Simulation summary

## H-terminated Si(100)-(2×1), one H per dimer atom, etch step H2O2(g) → H2O (near the surface, with no covalent bond to it) + O (on its neighbour Si), with the surface's Si-Si parted (the first reaction of H2O2 near the C-Si dimer bond of (*Si)2(*SiH)CH; C in place of the reacting Si atom), 1.18 nm^2 surface supercell
transition-state theory on RPBE//r2SCAN+rVV10 results
remark: r2SCAN+rVV10 missed its lab check on barriers; another bond may react more easily
lg(r/s⁻¹) per free surface site at 25 °C, starting from the gas at a pressure of 1 Torr: -9.4
lg(r/s⁻¹) per free surface site at 250 °C, starting from the gas at a pressure of 1 Torr: -4.4
lg(r/s⁻¹) per free surface site at 600 °C, starting from the gas at a pressure of 1 Torr: -1.5

## Ba-substituted Pbca HfO2 (antipolar orthorhombic), Ba/(all cations) = 3.12%, compensating O vacancy site fraction = 1.56%, εxx = εyy = -1% referred to the polar phase's (111) plane, this phase's own lowest-energy orientation, one SQS realization, Hf31BaO63
r2SCAN results
remark: not checked against measurements
minimum pseudocubic lattice parameter: 5.003 Å
length of the middle pseudocubic axis: 5.078 Å
maximum pseudocubic lattice parameter: 5.240 Å

## Ruddlesden-Popper Sr3Ti2O7 with 2 Ba for Sr in 2 formula units, lowest arrangement found, stress-free, space group I4/mmm, the ideal Ruddlesden-Popper cell's axes a ≤ b, single domain at 0 K and fixed strain
LDA results
remark: the same calculation in r2SCAN+rVV10 missed its lab check
ΔD/(ε0 ΔE) along b between E = ±1 MV/cm: 115
b-axis polarisation at 1 MV/cm relative to zero field: 10.07 μC/cm²
stored energy density ∫E dP from 0 to 1 MV/cm along b: 4.47 J/cm³

## monoclinic HfO2, C-H pair (C_O–H_i), 4-fold Hf-coordinated O site, mean distance 2.20 Å, total magnetic moment 1 μB for q = -2 and 0 μB for q = -3
HISS results
remark: one charge is never the lowest (negative U); the pair isn't bound at some charges
generalized coordinate change ΔQ, charge states -2/-3: 2.54 amu^½ Å
largest shift in atomic position between the relaxed -2 and -3 charge states: 0.10 Å

## gas-phase dissociation ZrCp2Cl⁺ → ZrCpCl + Cp⁺
ωB97M-V//ωB97X-D3(BJ) results
remark: not checked against measurements
dissociation energy at 0 K: 6.77 eV

## gas-phase conversion of TiCl4 to Ti(SiCl3)Cl3 via silylation by Si2Cl6 with release of SiCl4
transition-state theory with Eckart tunneling on PBE0-D3(BJ)//ωB97X-D3(BJ) results
remark: not checked against measurements
log₁₀[k∞(100 °C)/(cm³ molec⁻¹ s⁻¹)]: -45.3
log₁₀[k∞(200 °C)/(cm³ molec⁻¹ s⁻¹)]: -39.0
log₁₀[k∞(300 °C)/(cm³ molec⁻¹ s⁻¹)]: -34.8
log₁₀[k∞(400 °C)/(cm³ molec⁻¹ s⁻¹)]: -31.8

## NbN (space group P-6m2), interstitial W
PBEsol on r2SCAN geometries results
remark: not checked against measurements
solution energy of W relative to bulk W: 12.36 eV

## hexagonal La5Pb3P (space group P63/mcm), DFT-r2SCAN optimised crystal structure
r2SCAN + spin-orbit coupling + Boltzmann transport with a constant mean free path results
remark: not checked against measurements; its Fermi surface is small, so slight doping could change this greatly
transverse orbital magnetoresistance Δρ/ρ at Bλ = 100 T nm (averaged over three axes): 6.7 %
transverse orbital magnetoresistance Δρ/ρ at Bλ = 1000 T nm (averaged over three axes): 190 %
three-axis-averaged longitudinal orbital magnetoresistance at Bλ = 100 T·nm: 1.6 %
three-axis-averaged longitudinal orbital magnetoresistance at Bλ = 1000 T·nm: 17 %